Computed values

With LAK with a full core hole on r2SCAN geometries, we obtain for an O atom (of a hydroxyl; neighbours Ga at 1.91 Å (which has 4 O), Zn at 2.01 Å (4 O), In at 2.41 Å (6 O); H at 0.996 Å; 1.0 Å from the defect) at interstitial H (charge +1; as a hydroxyl; nearest metals Zn at 2.4 Å, Ga at 2.5 Å, Ga at 2.5 Å, In at 2.6 Å and In at 3.0 Å) in low-density a-InGaZnO4 model with ρ = 5.53 g·cm⁻³ (remark: such values missed their lab check; a learned potential made the glass) an E_onset(with defect) − E_onset(without defect) for the same atom's O K-edge absorption of 2.01 eV and an O K-edge XAS spectral centroid relative to that of the same atom in the absence of the defect of 1.19 eV.
Calculations on a surface O atom (bonded to Si, and to Ga of the adsorbate; accepting an H bond from O; 0.3 Å below the adsorbate-free surface's top heavy atom) beside the adsorbed product of the step O-GaMe2* + O3 → O-GaMe(CH2-OOOH)* (earlier: GaMe3 binds at O-H and loses Me as CH4) on α-cristobalite SiO2(101) with 4.9 single silanols per nm² (coverage 0.61 per nm²) with PBEsol ΔSCF on r2SCAN+rVV10 geometries (remark: its lab check passed, but had no case like this; the product may have lower forms) yield an O 1s core-level binding energy (CLBE, from the surface's pre-adsorption vacuum level, aligned to one measured peak) of 536.91 eV and an O 1s binding energy shift relative to the substrate peak of -1.03 eV.